| Crystal | System | Method | Remark | Result |
|---|---|---|---|---|
| bare (0001) face of ruthenium | reaction SiH2(NEt2)2 → C8H21N2Si* + H* (by C-H scission; SiH2(NEt2)2 = bis(diethylamino)silane), 1.57 nm² surface unit cell | r2SCAN+rVV10 | not checked against measurements; other bonds change too | ΔEr for forming the adsorbed products from the non-interacting reactants -4.32 eV |
| reaction Mo((CH3)3CN)2(N(CH3)2)2(NH2)* → Mo((CH3)3CN)2(HN(CH3)2)(N(CH3)2)(NH)* on Mo/N-terminated β-Mo2N(001) | - | RPBE//rev-vdW-DF2 | this method puts whole depositions too far uphill | reaction energy with each species adsorbed separately 0.08 eV |
| Si(111), with one H on each top Si atom | etch step (*Si)GeH(OH)2 → *SiH + Ge(OH)2(g) (Ge(OH)2 leaving), 1.15 nm² cell | rev-vdW-DF2//r2SCAN+rVV10 | not checked against measurements | ΔE_rxn before desorption of the products 0.28 eV |
| bare (110) face of molybdenum | reaction C6H17N2Si* + H2O → SiMe2(NMe2)2 + OH* at a full inhibitor layer of bis(dimethylamino)dimethylsilane (bound by SiMe2(NMe2)2 → SiC6H17N2* + ½ H2; 2.0 per nm²), 1.54 nm² surface unit cell | r2SCAN+rVV10 | this method missed its lab check on layers' densities and losses; other bonds change too | ΔEr for forming the adsorbed products from the non-interacting reactants -0.93 eV; reaction energy between isolated reactants and isolated products 0.06 eV; E_des of the gaseous product 0.98 eV |